Calculated properties

With r2SCAN, we obtain for the (110) surface of PdCuAl2 (No. 225) (12.7 Å film) an electron work function of 4.79 eV. Calculations on the (100) surface of ZrPd6Au2 (No. 12) (4.2 Å film) with HSE06 yield an electron work function of 5.13 eV. With BEEF-vdW, we obtain for the (10-10) surface of Y6GaSn2 (No. 189) (21.3 Å film) an electron work function of 3.15 eV. With LDA, we obtain for the (110) surface of MnRu5Al4 (No. 123) (4.2 Å film) an electron work function of 4.71 eV. Calculations on the (10-11) surface of Pd3S2 (No. 155) (4.4 Å film) with PBEsol yield an electron work function of 4.91 eV. With v2-sregTM, we obtain for the (110) surface of Zr2NbPd (No. 123) (9.5 Å film) an electron work function of 4.09 eV. With HSE06, we obtain for the (110) surface of V5Se4 (No. 87) (19.5 Å film) an electron work function of 3.95 eV. With HSE12, we obtain for the (010) surface of Y3Au2Zn3 (No. 63) (10.3 Å film) an electron work function of 3.10 eV. With r2SCAN, we obtain for the (10-10) surface of Mg2Ir3Sb (P-3m1) (3.8 Å film) an electron work function of 4.00 eV. With vdW-DF2, we obtain for the (001) surface of Sc3Te4 (No. 12) (12.6 Å film) an electron work function of 4.61 eV. Calculations on a (100) film of SrAg2GaS4 (about 10 Å thick (on the ordered crystal's own axes), with Te for the outermost S) with mBEEF yield an electron work function of 5.98 eV. Calculations on the (100) surface of Sc5SbTe4 (No. 87) (9.2 Å film) with HSE06 yield an electron work function of 3.11 eV. Calculations on the (11-20) surface of ScS (P63/mmc) (7.2 Å film) with r2SCAN yield an electron work function of 2.97 eV. With HSE06, we obtain for the (10-10) surface of La6IrCo (No. 148) (5.9 Å film) an electron work function of 2.55 eV. Calculations on the (101) surface of Ti3Rh2Pd (P4/mmm) (11.2 Å film) with r2SCAN+rVV10 yield an electron work function of 4.08 eV. With rev-vdW-DF2, we obtain for a (001) slab of Fe2Ir5Ni2 (about 11 Å thick (on the ordered crystal's own axes), with Ru for the outermost Fe) an electron work function of 5.49 eV.